Calculated properties

Formula & Space group & System & experimental value & Theory & Remark & Phonon-limited basal-plane resistivity at room temperature [μΩ-cm] & c-axis resistivity due to electron-phonon scattering at room temperature [μΩ-cm] & Electron-phonon interaction constant lambda & Mean free path l$_e$ of conduction electrons at room temperature [nm] \\
\hline
Ti$_6$CuTe$_2$ & P-62m & - & - & r²SCAN & doubtful & 330.2 & 21.14 & 0.221 & 4.896 \\
LaCoSi$_3$ & I4mm & - & - & r²SCAN & - & 26.38 & 32.23 & 0.397 & 6.914 \\
NiWP$_2$ & P6$_3$/mmc & - & - & r²SCAN & - & 23.43 & 21.18 & 0.284 & 11.35 \\
Ti$_2$AlN & R-3m & - & Ti2AlN (MAX phase, P63/mmc): resistivity 25 μΩ cm (300 K, residual resistivity ratio 8.5) & r²SCAN & - & 21.90 & 23.07 & 0.312 & 7.871 \\
Y$_3$CuSi$_2$Al$_3$ & P-62m & - & - & r²SCAN & - & 31.92 & 49.75 & 0.412 & 6.245 \\
VSn & I4/mmm & - & - & PBEsol & - & 30.19 & 223.0 & 0.455 & 3.522 \\
BaPtAl$_6$ & P4/mmm & - & - & r²SCAN & - & 11.36 & 27.80 & 0.273 & 14.49 \\
MgMoCu$_2$ & P4/mmm & - & - & PBEsol & doubtful & 9.636 & 26.24 & 0.413 & 10.81 \\
α-Zr & P63/mmc & - & resistivity 42.9 μΩ cm (298 K), resistivity 41 μΩ cm (α, 293 K), electron–phonon coupling constant 0.41 (empirical value) & PBEsol & - & 54.09 & 43.84 & 0.737 & 3.043 \\
Zr4CN3 & P-3m1 & - & - & r²SCAN & - & 36.79 & 15.28 & 0.479 & 6.545 \\
CaLuZn & I4mm & keeping the CaLaZn lattice & - & PBEsol & - & 42.83 & 37.24 & 0.329 & 4.648 \\
TaTiN$_2$ & P321 & keeping the TaMoN$_2$ lattice & - & PBEsol & - & 41.06 & 39.47 & 0.363 & 6.035 \\